Calculated properties

## LaCu2 (space group P6/mmm, No. 191)
r2SCAN meta-GGA results
La root mean square displacement (1D RMSD) at 298 K: 0.109 Å
Cu root mean square displacement (1D RMSD) at 298 K: 0.117 Å